DFT results

rev-vdW-DF2 run on AlBN2 (space group R32) finished: V/N = 11 A^3/atom
DFT (PBEsol) run on ordered Ta0.5Nb0.5Co2 (space group R-3m, No. 166), +3% (0001) biaxial strain finished: V/N = 13 A^3/atom